B3PW91 gives Na2SrO2 in P-3m1, No. 164 a computed VBM–CBM gap of 4.60 eV.
r²SCAN+rVV10 predicts that IrPt2 in Immm, No. 71 has a computed VBM–CBM gap of 0.00 eV.
DFT (r2SCAN) gives V6CN2 in P-31m a formation enthalpy of -0.94 eV/atom.
WC gives ScAl2N3 in I-4m2, No. 119 (+2% axial strain in the [001] direction) an energy difference ΔE with respect to the unstrained lattice of 2.042 meV atom⁻¹ and a σ_uniaxial (tensile > 0) of 2.887 GPa.
AM05 gives RbTlPb2Cl6 in R3, No. 146 a formation enthalpy of -1.26 eV/atom.
PET-OMat-S (machine-learned potential) gives Y3TiN4 in Cmmm, No. 65 a Voigt–Reuss–Hill shear modulus of 126.3 GPa, a modulus of elasticity (Hill average) of 304.2 GPa, a Poisson's ratio (Hill) of 0.205, a polycrystalline longitudinal sound velocity of 7.655 km s⁻¹, a vt (polycrystal) of 4.665 km s⁻¹ and a θD from the mean sound velocity of 648.2 K.
r²SCAN+D3(BJ) gives InGaS2 in R3m a lattice parameter a of 3.719 Å, a unit-cell edge length c of 47.82 Å, a calculated density of 4.325 g/cm³, a mean nearest-neighbour distance of 2.428 Å, a smallest first-neighbour distance of gallium of 2.369 Å and a distance from gallium to the furthest atom in its first coordination sphere of 2.439 Å.
SevenNet-l3i5 (machine-learned potential) predicts that CrCdGaF6 in P312 has a lowest q = 0 optical phonon frequency ν_opt (minus sign if imaginary) of 42.12 1/cm.